r2SCAN ΔSCF gives a Ga atom (neighbours O at 1.80, 1.85 and 1.87 Å; H at 1.61 Å; nearest metal In at 3.02 Å; 1.61 Å from the defect) at an O vacancy holding two H (charge 0; as two H on metals; the missing O was bonded to 1 In and 2 Ga; nearest metals Ga at 1.8 Å, In at 2.2 Å, Ga at 2.5 Å, Ga at 2.9 Å and Ga at 3.5 Å) in amorphous InGaO_x (In/Ga = 3/1) (remark: not checked against measurements; a learned potential made the glass) an EB(Ga 2p) − ⟨EB(Ga 2p, defect-free film)⟩ of 0.03 eV.
PBEsol + Boltzmann transport with a constant mean free path predicts that B2 YMg (space group Pm3̄m, #221) (r2SCAN structure) (remark: the same calculation in r2SCAN missed its lab check; the mean Hall coefficient's sign depends on the scattering that is assumed) has an ordinary RH (295 K, B → 0) of 1.93 ×10⁻¹⁰ m³/C.
HSE06 gives interstitial H near the SiO₂/Si₀.₇₅Ge₀.₂₅(001) interface, with the Si₀.₇₅Ge₀.₂₅ strained to Si (5.6 Å into the amorphous SiO2 from interface 1, bonded to 1 O at charge +1, bonded to 1 Si at charge -1) (remark: one site in one model) a total spin moment in charge state +1 of 0.00 μB, a minimum bond length at the H atom (H–O bond), charge state +1 of 1.05 Å and an intrinsic atomic orbital (IAO) partial charge of H in charge state +1 of 0.39 e.
LC-ωPBE-D3(BJ)/SMD//B3LYP-D4 predicts that the oxidation of the Si–Si bond in the silicon cluster model Si(SiH₃)F₂-SiH₃ by HO₂⁻ in aqueous solution (3 further explicit waters, etchant at 1 mol/L, multistep oxidation) (remark: this method missed its lab check) has an overall free-energy barrier ΔG‡ (25 °C, largest climb from the reactants or any earlier minimum) of 44.4 kJ/mol and a log10 k (Eyring, per bond, k in s⁻¹, 25 °C, 1 M etchant) of 5.0.
binary-encounter-Bethe (BEB) theory on Hartree-Fock orbitals with an ωB97M-V threshold predicts that gaseous CH2Br2 (name: dibromomethane) (remark: not checked against measurements) has a total electron-impact ionization cross section at 12 eV of 0.438 Å², a total electron-impact ionization cross section at 15 eV of 2.01 Å², a total electron-impact ionization cross section at 20 eV of 4.58 Å², a total electron-impact ionization cross section at 30 eV of 7.81 Å², a total electron-impact ionization cross section at 50 eV of 10.2 Å² and a total electron-impact ionization cross section at 70 eV of 10.4 Å².
B2GP-PLYP-D3(BJ)//ωB97X-D3(BJ) predicts that gaseous MoClBr3 (name: tribromochloromolybdenum) (remark: the singlet is spin-contaminated, so the true gap is probably about twice this) has an Eel(S = 0) − Eel(S = 1) of 0.34 eV.
scalar-relativistic r2SCAN predicts that an isolated Al⁰–Fe⁰ atom pair (lowest electronic state found, spin-unrestricted) has an expectation value of the S² operator with the atoms 1 Å apart of 0.76, an expectation value of the S² operator with the atoms 1.1 Å apart of 0.77, an expectation value of the S² operator with the atoms 1.2 Å apart of 3.79, an expectation value of the S² operator with the atoms 1.3 Å apart of 3.79, an expectation value of the S² operator with the atoms 1.4 Å apart of 3.80 and an expectation value of the S² operator with the atoms 1.5 Å apart of 3.82.
RPBE ΔSCF on r2SCAN+rVV10 geometries predicts that a W atom (in F3W; bonded to 3 F, and to 2 Ru of the surface) of the adsorbed product of the step WF4* → WF3* + F* (earlier: WF6 dissociates at its bond to F, then the fragment gives F to the face) on uncovered (0001) face of ruthenium (coverage 0.99 per nm²) (remark: not checked against measurements; the product may have lower forms; less sure for a transition metal in a compound) has a W 4f7/2 BE shift from W with 6 bonded F neighbors in WF₆ vapor (WF of the adsorbate-free surface added) of -7.85 eV.
HSE06 ΔSCF on r2SCAN+rVV10 geometries gives a surface O atom (bonded to H and Al, and to B of the adsorbate; donating 2 H bonds to O; 0.5 Å above the adsorbate-free surface's top heavy atom) beside intact adsorbed BCl3 on hydroxylated α-Al₂O₃ (0001) facet with bridge-bonded OH at a surface concentration of 15.3/nm² (coverage 0.73 per nm²) (remark: its lab check passed, but had no case like this; a bond of the surface opens) an O 1s binding energy (referenced to the vacuum level of the adsorbate-free surface, calibrated to one measured line) of 536.93 eV and a XPS chemical shift of O 1s from the substrate component of 2.78 eV.
transition-state theory on optB88-vdW//r2SCAN+rVV10 (no better than guessing on published processes) predicts that the initial uptake of tetrakis(tert-butoxo)hafnium after the inhibitor butanethiol (100 Pa; a layer with a one-molecule gap in each cell wherever it stays) on bare Cu(111) versus amorphous Si3N4 with 4.3 NH2 and 4.3 NH per nm² (precursor at 10 Pa) (remark: r2SCAN+rVV10 missed its lab check on sticking probabilities; first steps on ideal surfaces, not a film's selectivity; one patch of a glass that a learned potential made; the slab has a lower form; this approach missed its lab check on selectivity; uptake on Cu(111) may be too high) has a log10(R_Cu(111)/R_Si₃N₄) for uptake at 150 °C of -22.3 and a log10(R_Cu(111)/R_Si₃N₄) for uptake at 250 °C of -19.5.
rev-vdW-DF2 predicts that atomic F adsorbed on Si/Ti-terminated Ti5Si3(0001) (remark: the program warned about an electronic state) has a ΔZPVE on adsorption of 0.05 eV, a Bader net charge Q_ads of -0.79 e, an adsorption-induced work function change at a coverage of one adsorbate per 1.44 nm² of -0.07 eV and a highest harmonic wavenumber of the adsorbate of 305 1/cm.
PBE0-D3(BJ)//ωB97X-D3(BJ) gives gaseous WOBr (name: bromooxotungsten) (remark: not checked against measurements; a ground state's spin is unsure) an AEA of 1.68 eV and a vertical detachment energy of the anion of 1.80 eV.
r2SCAN+rVV10 gives EtCOOH adsorbed on W(110), with half a layer of O in threefold hollows (2×1) (coverage 0.88 per nm², intact) a sum of the net atomic Bader charges over the adsorbate of 0.02 e and a ΔΦ of -1.04 eV.
B2GP-PLYP-D3(BJ)//ωB97X-D3(BJ) predicts that cleavage of the SbBr₂–F bond in gas-phase SbFBr₂ (remark: not checked against measurements) has a D_0 of 4.50 eV.
scalar-relativistic r2SCAN gives an isolated Na⁰–Y⁰ atom pair (lowest electronic state found, relative to the separate atoms) (remark: not checked against measurements) a pair potential V(r) at r = 0.5 Å of 896.5 eV, a pair potential V(r) at r = 0.6 Å of 512.6 eV, a pair potential V(r) at r = 0.7 Å of 299.1 eV, a pair potential V(r) at r = 0.8 Å of 184.8 eV, a pair potential V(r) at r = 0.9 Å of 121.0 eV and a pair potential V(r) at r = 1 Å of 82.68 eV.
rev-vdW-DF2 predicts that Zr-site W in free-standing 1T-ZrSe₂ single layer (remark: not checked against measurements) has a formation energy when neutral (from bcc W and hcp Zr) of 4.08 eV.
r2SCAN with semicore states gives an O atom (bonded to 1 In, 1 Ga and 1 Zn at 1.87 to 2.02 Å) in amorphous indium gallium zinc oxide with an atomic ratio of In:Ga:Zn = 2:2:1 (defect-free, quenched sample 4) (remark: such values missed their lab check; a learned potential made the glass) a ¹⁷O quadrupole coupling constant (C_Q) of 5.42 MHz.
PBEsol predicts that a Si(N) center in cubic boron nitride (space group F4̄3m, #216) (charge +2, 3 unpaired electrons) (remark: its small supercell probably lowers the symmetry; from a small supercell, whose images affect the defect strongly) has a Si-B bond length (4 nearest B atoms) of 1.88 Å and a spring constant along the Si–B axis for each of the 4 nearest B atoms of 17.2 eV/Å².
r2SCAN predicts that the Σ3 (112)[11̄0] symmetric tilt CSL boundary in CsCl-type NiAl with Ni substituted by Ta (one solute atom per 0.80 nm²) (remark: not checked against measurements) has a ΔW_sep per solute atom (Rice-Wang), as-cleaved solute site, negative for embrittlement of 0.16 eV, a change in work of separation per unit area (solute left in its as-cleaved position) of 0.03 J/m2 and a surface segregation energy from a substitutional site in bulk NiAl, solute left at its as-cleaved site (negative if bound) of -0.79 eV.
HSE06 on r2SCAN geometries gives an O atom (bonded to 2 In and 1 Zn; 3.20 Å from the defect) at interstitial H (charge +1; as a hydroxyl; nearest metals In at 2.5 Å, In at 2.7 Å, In at 2.7 Å, Ga at 2.7 Å and Ga at 2.8 Å) in amorphous InGaZnO₄ (remark: such values missed their lab check; a learned potential made the glass) a ¹⁷O quadrupole coupling constant (C_Q) of 6.40 MHz.
r2SCAN-D4//PBE0-D3(BJ) gives the gas-phase reaction TaI3 → TaI2 + I (remark: a ground state's spin is unsure) a bond dissociation enthalpy (BDE) at 298 K of 321.3 kJ/mol.
scalar-relativistic MP2 predicts that an isolated pair of neutral Na and Ni atoms (lowest electronic state found, head-on collision, by centre-of-mass energy) (remark: not checked against measurements) has a minimum internuclear distance at a collision energy of 1 eV of 1.757 Å, a minimum internuclear distance at a collision energy of 3 eV of 1.586 Å, a minimum internuclear distance at a collision energy of 10 eV of 1.323 Å, a minimum internuclear distance at a collision energy of 100 eV of 0.851 Å, a minimum internuclear distance at a collision energy of 300 eV of 0.624 Å and a minimum internuclear distance at a collision energy of 1000 eV of 0.4212 Å.
rev-vdW-DF2//r2SCAN+rVV10 predicts that the reaction O-H* + B2H6 → O-B2H5* + H2 (first ligand exchange) on α-cristobalite SiO2(101) with 4.9 single silanols per nm² (1.63 nm² cell) (remark: r2SCAN+rVV10 missed its lab check on barriers; a lower path may exist; other bonds change too) has a surface reaction barrier from the adsorbed reactant, E_act of 0.89 eV, a saddle-point energy relative to the separated reactants of 0.63 eV, a reverse activation energy from the adsorbed products of 0.66 eV and an overall reaction barrier, maximum energy rise from any state to a subsequent state, including product desorption of 0.89 eV.
harmonic transition-state theory on r2SCAN+rVV10//rev-vdW-DF2 gives the reaction Ru(acac)* → Ru(CH3C(O)CC(CH3)O)* + H* on Al-terminated RuAl(100) (acac: acetylacetonate) (remark: the same calculation in rev-vdW-DF2 missed its lab check on barriers; the barrier may be too low, as DFT didn't follow the whole path) a 200 °C forward rate constant, log10(k/s⁻¹) of -0.3, a 300 °C forward rate constant, log10(k/s⁻¹) of 2.1, a 400 °C forward rate constant, log10(k/s⁻¹) of 3.7 and a log10 of the reverse rate coefficient in s⁻¹ per surface site at 300 °C, for unit coverages of the reacting species of 9.0.